DFT results

Task: estimate the TASK result for interstitial oxygen near the interface between amorphous HfO$_2$ and monolayer WSe$_2$ (6.8 Å deep in the amorphous HfO$_2$ measured from interface #2, number of Hf bonds 3 for charge 0 e and 3 for charge -2 e) (remark: one site in one model; one charge is only metastable; the defect moves or rebonds away from this site; its depth differs with its charge; the same calculation in HSE06 missed its lab check).
Answer: ε(0/-2) − E$_{VBM}$ (monolayer WSe$_2$) -1.08 eV

Task: estimate the HISS result for H at an interstitial site near the interface of h-BN on monolayer WSe$_2$ (ML WSe$_2$, d = 0.5 Å from interface 2, coordinated by 1 N for q = +1 and by 1 B for q = -1) (remark: one site in one model; includes a wider rearrangement of the stack; not converged with the cell's size; the same calculation in HSE06 missed its lab check).
Answer: ε(+1/-1) − E$_{VBM}$ (monolayer WSe$_2$) 1.46 eV